First-principles data

r²SCAN gives LaPdZnGe2 (space group I-4m2) a formation energy of -0.8 eV/atom.
GGA-PBEsol gives BeGeAs2 (space group I-42d) a formation energy of -0.2 eV/atom.
HSE06 predicts that InGaAl₁₀N₁₀As₂ (space group P1) (remark: doubtful: it includes the strain energy of another functional's geometry) has a formation energy of -1.0 eV/atom.
SOGGA predicts that MgZn3STe3 (space group Pm) has a formation energy of -0.5 eV/atom.
GGA-PBEsol predicts that MgPbGeSnSe₄ (space group Imma) has a formation energy of -0.6 eV/atom.
MS1 predicts that TiNi₄ (space group I4/m) (remark: doubtful: it includes the strain energy of another functional's geometry) has a formation energy of -0.3 eV/atom.
HSE06 predicts that CaMg5InGa (space group C2/c) has a formation energy of -0.2 eV/atom.
BEEF-vdW predicts that a free-standing 2D crystal of ZrSn₂S₄Se₂ (space group C2/m) (1L) (remark: doubtful: it includes the strain energy of another functional's geometry) has a formation energy of -0.7 eV/atom.
r²SCAN predicts that ScIn₂Te₄ (space group Imma) has a formation energy of -0.7 eV/atom.
TM gives OsOBrCl (space group C2/c) (remark: doubtful: it includes the strain energy of another functional's geometry) a formation energy of -0.6 eV/atom.
GGA-PBEsol gives W₂RuIr (space group C2/m) a formation energy of -0.1 eV/atom.
GGA-PBEsol gives MgCd₃S₃Se (space group P3m1) a formation energy of -0.8 eV/atom.
SCAN+rVV10 gives CaIrAl₆ (space group P4/mmm) (remark: doubtful: it includes the strain energy of another functional's geometry) a formation energy of -0.5 eV/atom.
HSE06 gives CaGe₂O₅ (space group Pbam) a formation energy of -2.1 eV/atom.
BEEF-vdW gives a free-standing 2D crystal of Hf₃VS₄Se₄ (space group Pm) (1L) (remark: doubtful: it includes the strain energy of another functional's geometry) a formation energy of -1.2 eV/atom.
HSE06 predicts that Ca₂Cu₃Zn (space group P6₃/mmc) (remark: doubtful: it includes the strain energy of another functional's geometry) has a formation energy of -0.1 eV/atom.